Simulation summary

When the gas-phase oxidative addition of CH3CH2I to Pt(CH3)2 to form Pt(C2H5)(CH3)2I is calculated with ωB97X-D3(BJ), the entropy of activation at 298 K with respect to the free reactants (singlet channel, 1 bar standard state) is -184.3 J/(mol K) and the zero-point energy of the singlet transition state relative to the separated reactants is 2.1 kJ/mol.